Computed values

Compound; System; Theory; Remark; Number of broken back bonds in the cell
(010) face of orthorhombic NiSi (Pnma, b shortest), initially bare, with oxygen adsorbed at an areal density of 21.3 atoms nm⁻²; 1.13 nm² surface cell; r2SCAN+rVV10; "a rebuilt layer, which a real surface needn't reach; the starting surface has a lower form"; 85
clean Au(100) surface after uptake of 8.9 S atoms/nm²; 1.34 nm² surface cell; r2SCAN+rVV10; a rebuilt layer, which a real surface needn't reach; 40
GaN(10-10), with one OH on each top Ga and one H on each top N, after adsorbing 8.1 HCl per nm²; 0.99 nm² cell; r2SCAN+rVV10; a rebuilt layer, which a real surface needn't reach; 9
initially bare bixbyite Y2O3(111), after adsorbing 9.3 HBr per nm²; 1.94 nm² cell; r2SCAN+rVV10; a rebuilt layer, which a real surface needn't reach; 18
initially unpassivated, dimerized silicon (100) in the buckled p(2×2) structure, after adsorbing 13.5 iodine atoms per nm²; 1.18 nm² surface cell; r2SCAN+rVV10; a rebuilt layer, which a real surface needn't reach; 9